Formula  Space group  Functional  Result
Co2PtNb4Se12  C2/m  r²SCAN+rVV10  volume 21.3 Å³/atom
monoclinic Cd3PtO2(BO3)2  C2/m  DFT (r2SCAN)  electrons per atom (filled shells, Cd 4d) 9.9; band centre from the valence band top (filled shells, Cd 4d) -6.48 eV; electrons per atom (filled shells, Pt 5d) 7.7; band centre from the valence band top (filled shells, Pt 5d) -3.34 eV; electrons per atom (filled shells, B 2p) 1.0; band centre from the valence band top (filled shells, B 2p) -4.65 eV
cubic Ba2Sr6Ir  Fm-3m  DFT (r2SCAN)  net spin moment (with spin-orbit coupling) 0.59 μB per formula unit
monoclinic La6IrAg2  P2_1/c  DFT (r2SCAN)  volume 33.1 Å³/atom